At the r²SCAN+SOC level, Au_Sn in hexagonal Ti2Sn (#194) (1 out of 12) (remark: doubtful) shows a substitutional energy of 0.27 eV.